Calculated properties

Task: estimate the HSE06 with r2SCAN's spin-orbit shift result for the MoTeSe/GaSe vdW heterojunction.
Answer: calculated E$_{g}$(GaSe) 2.98 eV and calculated E$_{g}$(MoTeSe) 1.59 eV

Q: What does r2SCAN+rVV10 give for the rhombohedral Ni$_{3}$C(10$\bar{1}$4)/hexagonal Mg(0001) interface?
A: The interfacial work of separation is 2.77 J m⁻², the shortest interfacial contact distance is 2.28 Å and the contact potential difference Φ(Ni$_{3}$C) − Φ(Mg) is 0.966 eV.

Task: estimate the r2SCAN+rVV10 with HSE06 band edges result for cubic NaCl(100) deposited on cubic ZnSe$_{2}$(100).
Answer: valence band offset (NaCl relative to ZnSe$_{2}$) -2.31 eV and conduction band offset (NaCl relative to ZnSe$_{2}$) 2.72 eV

Task: estimate the r2SCAN+rVV10 with HSE06 band edges result for F-43m YNiBi(110) on Fm-3m MgO(100), fit 2.
Answer: valence band offset (YNiBi relative to MgO) 3.95 eV and conduction band offset (YNiBi relative to MgO) -2.53 eV

Q: What does r2SCAN+rVV10 with HSE06 band edges give for the Ti(0001)/1L GaS junction (remark: the sheet didn't stay whole; this method failed a lab check: a barrier's change between two contacts, against spectra)?
A: The Schottky barrier Φ$_{n}$ is 1.73 eV and the Schottky barrier Φ$_{p}$ is 1.54 eV.

Q: What does r2SCAN+rVV10 with HSE06 band edges give for Fm-3m Au(110) on Imma MgB7(010), fit 2 (remark: this method failed a lab check: a barrier's change between two metals on one substrate)?
A: The Schottky barrier Φ$_{n}$ is 1.52 eV and the Schottky barrier Φ$_{p}$ is 0.635 eV.

Task: estimate the r2SCAN+rVV10 result for the rhombohedral RbTbSe$_{2}$(0001)/cubic ZrO$_{2}$(111) interface.
Answer: interfacial work of separation 0.221 J m⁻², shortest interfacial contact distance 3.00 Å and interface dipole -1.52 eV

Q: What does r2SCAN+rVV10 give for the cubic HgF$_{2}$(111)/cubic Si(111) interface?
A: The interfacial work of separation is 2.83 J m⁻², the shortest interfacial contact distance is 1.63 Å and the interface dipole is 2.05 eV.

Q: What does r2SCAN+rVV10 give for the interface between Pb(111) and Ti-ended Ti$_{2}$SnC(0001)?
A: The interfacial work of separation is 2.75 J m⁻², the work of adhesion W$_{ad}$ (at most 2γ_metal) is 0.931 J m⁻², the contact angle (CA) is 0 deg and the metal–substrate distance is 2.43 Å.

Q: What does r2SCAN+rVV10 give for the orthorhombic Sb$_{2}$Se$_{3}$(101)/monoclinic ZnAs$_{2}$(100) interface?
A: The interfacial work of separation is 0.428 J m⁻², the shortest interfacial contact distance is 2.49 Å and the interface dipole is 0.255 eV.

Q: What does r2SCAN+rVV10 give for Fm-3m CaF2(110) on R-3m CuRhO2(10-14)?
A: The interfacial work of separation is 0.468 J m⁻², the shortest interfacial contact distance is 1.96 Å and the interface dipole is -1.13 eV.

Q: What does r2SCAN+rVV10 with HSE06 band edges give for Fd-3m ZnRh2O4(100) on Fm-3m MgO(100)?
A: The valence band offset (ZnRh$_{2}$O$_{4}$ relative to MgO) is 0.263 eV and the conduction band offset (ZnRh$_{2}$O$_{4}$ relative to MgO) is -3.50 eV.

Task: estimate the r2SCAN+rVV10 with HSE06 band edges result for tetragonal MnF$_{2}$(101) deposited on tetragonal SnO$_{2}$(101), coincidence cell 3.
Answer: valence band offset (MnF$_{2}$ relative to SnO$_{2}$) 0.940 eV and conduction band offset (MnF$_{2}$ relative to SnO$_{2}$) 2.90 eV

Q: What does r2SCAN+rVV10 give for the 1T-TaS$_{2}$/1L SnO junction?
A: The energy per unit area to separate the interface into unrelaxed slabs is 0.243 J m⁻², the interlayer spacing at the contact is 3.47 Å, the WF of the contact is 5.19 eV and the shift of the vacuum level caused by the 2D overlayer is -0.304 eV.

Q: What does r2SCAN+rVV10 give for the orthorhombic PtGe$_{2}$(010)/trigonal La$_{2}$O$_{2}$Se(0001) interface (remark: this method failed a lab check: work of separation)?
A: The interfacial work of separation is 0.898 J m⁻².

Q: What does a dielectric-dependent hybrid + spin-orbit coupling give for β-Al0.25In0.25Ga1.5O3/β-Al1.5Ga0.5O3 on β-Al0.5Ga1.5O3(001)?
A: The conduction band offset (β-Al$_{1.5}$Ga$_{0.5}$O$_{3}$ relative to β-Al$_{0.25}$In$_{0.25}$Ga$_{1.5}$O$_{3}$) is 1.29 eV, the calculated E$_{g}$(β-Al$_{0.25}$In$_{0.25}$Ga$_{1.5}$O$_{3}$) is 5.11 eV and the calculated E$_{g}$(β-Al$_{1.5}$Ga$_{0.5}$O$_{3}$) is 6.75 eV.

Task: estimate the r2SCAN+rVV10 result for the tetragonal Mo$_{2}$N(001)/hexagonal GaS(0001) interface.
Answer: shortest interfacial contact distance 2.51 Å and interface dipole -0.423 eV

Task: estimate the r2SCAN+rVV10 result for the cubic YMg(110)/rhombohedral InGaZnO$_{4}$(11$\bar{2}$0) interface.
Answer: shortest interfacial contact distance 2.04 Å and interface dipole -0.195 eV

Task: estimate the r2SCAN+rVV10 with HSE06 band edges result for cubic BaS(100) covered by cubic Au(100) (remark: this method failed a lab check: a barrier's change between two metals on one substrate).
Answer: Schottky barrier Φ$_{n}$ 1.03 eV and Schottky barrier Φ$_{p}$ 2.03 eV

Task: estimate the r2SCAN+rVV10 with HSE06 band edges result for P-3m1 Ta2C(10-10) on Pnma LaLuO3(111) (remark: this method failed a lab check: a barrier's change between two metals on one substrate).
Answer: Schottky barrier Φ$_{n}$ 2.80 eV and Schottky barrier Φ$_{p}$ 3.76 eV

Task: estimate the r2SCAN+rVV10 result for the cubic Gd$_{2}$Ti$_{2}$O$_{7}$(110)/cubic Ge(110) interface.
Answer: interfacial work of separation 0.790 J m⁻², shortest interfacial contact distance 1.92 Å and interface dipole -1.38 eV

Task: estimate the r2SCAN+rVV10 result for P63/mmc Ti2AlN(0001) on I4/mmm In(101).
Answer: interfacial work of separation 3.12 J m⁻², shortest interfacial contact distance 2.82 Å and contact potential difference Φ(Ti$_{2}$AlN) − Φ(In) 0.865 eV

Q: What does G₀W₀@r2SCAN give for PbSb2O6-type strontium metaantimonate (P$\bar{3}$1m)?
A: The calculated smallest vertical QP gap minus fundamental QP gap (G₀W₀ without e–h interaction) is 0.27 eV.

Task: estimate the r2SCAN+rVV10 with HSE06 band edges result for Im-3m Nb(100) on Pca21 HfO2(100) (remark: this method failed a lab check: a barrier's change between two metals on one substrate).
Answer: Schottky barrier Φ$_{n}$ 1.46 eV and Schottky barrier Φ$_{p}$ 4.58 eV

Task: estimate the r2SCAN+rVV10 result for the tetragonal HfH$_{2}$(101)/rhombohedral Sb(0001) interface.
Answer: interfacial work of separation 0.832 J m⁻², shortest interfacial contact distance 2.50 Å and contact potential difference Φ(HfH$_{2}$) − Φ(Sb) -0.456 eV

Task: estimate the r2SCAN+rVV10 result for the tetragonal In(001)/cubic AlP(110) interface.
Answer: shortest interfacial contact distance 2.62 Å and interface dipole -0.851 eV

Q: What does r2SCAN with HSE06 band edges give for the ZnTe(001)/Sc interface (remark: this method failed a lab check: a barrier's change between two contacts on one III–V crystal; this method failed a lab check: a barrier's change between two nitrides or other such compounds on Si or Ge)?
A: The Schottky barrier Φ$_{n}$ is 1.06 eV and the Schottky barrier Φ$_{p}$ is 0.895 eV.

Task: estimate the r2SCAN+rVV10 result for the cubic Mo$_{3}$Al$_{2}$C(110)/tetragonal AlInP$_{2}$(100) [zincblende (110)] interface.
Answer: shortest interfacial contact distance 2.31 Å and interface dipole -0.336 eV

Task: estimate the r2SCAN+rVV10 result for P6422 TaSi2(10-10) on P-3m1 ZrSe2(0001) (remark: this method failed a lab check: work of separation).
Answer: interfacial work of separation 1.20 J m⁻²

Task: estimate the r2SCAN+rVV10 result for the rhombohedral Bi$_{3}$Se$_{4}$(0001)/orthorhombic Ag$_{3}$Sn(001) interface.
Answer: interfacial work of separation 0.591 J m⁻², shortest interfacial contact distance 2.78 Å and contact potential difference Φ(Bi$_{3}$Se$_{4}$) − Φ(Ag$_{3}$Sn) 0.360 eV

Task: estimate the r2SCAN+rVV10 result for the hexagonal MgMoN$_{2}$(10$\bar{1}$0)/monoclinic ScAl$_{3}$N$_{4}$(010) [wurtzite (11-20)] interface, coincidence cell 2.
Answer: interfacial work of separation 1.33 J m⁻², shortest interfacial contact distance 2.08 Å and interface dipole 0.902 eV

Q: What does r2SCAN+rVV10 give for the cubic Rh(111)/cubic PdSb$_{2}$(111) interface, coincidence cell 2?
A: The interfacial work of separation is 2.87 J m⁻², the shortest interfacial contact distance is 2.61 Å and the contact potential difference Φ(Rh) − Φ(PdSb$_{2}$) is 0.692 eV.